First-principles data

Na2HgSiSe3Te (space group Cm)
functional: GGA-PBEsol
formation energy: -0.57 eV atom⁻¹

Sn10SSeTe8 (space group C2/m)
functional: GGA-PBEsol
formation energy: -0.29 eV atom⁻¹

PdAuSn (space group F-43m)
functional: GGA-PBEsol
formation energy: -0.13 eV atom⁻¹

YGe2 (space group I4/mmm)
functional: optPBE-vdW
formation energy: -0.38 eV atom⁻¹

B7N3Sb2As2 (space group P1)
functional: GGA-PBEsol
formation energy: 0.21 eV atom⁻¹

Zr2Nb2Ge3 (space group C2/m)
functional: r²SCAN
formation energy: -0.49 eV atom⁻¹

Co3Ni5 (space group Pmm2)
functional: SevenNet-0 (machine-learned potential)
formation energy: 0.03 eV atom⁻¹

Ga3Al3N5P (space group Pmm2)
functional: LDA
remark: doubtful: it includes the strain energy of another functional's geometry
formation energy: -1.13 eV atom⁻¹

BeMg4Se5 (space group I-4)
functional: PET-OMAD-S (machine-learned potential)
formation energy: -1.11 eV atom⁻¹

NaSeO4 (space group P-1)
functional: WC
remark: doubtful: it includes the strain energy of another functional's geometry
formation energy: -0.92 eV atom⁻¹

ordered Cd0.125Zn0.875Te (space group P3m1)
functional: MACE-MPA-0 (machine-learned potential)
formation energy: -0.49 eV atom⁻¹

ScPd2Ga (space group Cmcm)
functional: GGA-PBEsol
formation energy: -0.87 eV atom⁻¹

Ca2MnSbO6 (space group C2/m)
functional: HSE
remark: not the ground state
formation energy: -2.28 eV atom⁻¹

AgGaSe2O8 (space group C2/m)
functional: MACE-MPA-0 (machine-learned potential)
formation energy: -0.96 eV atom⁻¹

TiCo4Ir (space group F-43m)
functional: rev-vdW-DF2
formation energy: -0.24 eV atom⁻¹

AlNbCN (space group P-6m2)
functional: PET-MAD-S 1.6 (machine-learned potential)
formation energy: -0.76 eV atom⁻¹